{"formula": "monoclinic InAl3N2As2", "sg": "Cm", "xc": "MACE-MPA-0 (machine-learned potential)", "remark": "doubtful: it relaxed to a cell whose proportions differ from the given one's by over 8%; without LO-TO splitting", "top optical phonon [cm-1]": 574}
{"formula": "trigonal Co5NiCu4", "sg": "P3m1", "xc": "SevenNet-0 (machine-learned potential)", "remark": "without LO-TO splitting", "top optical phonon [cm-1]": 268}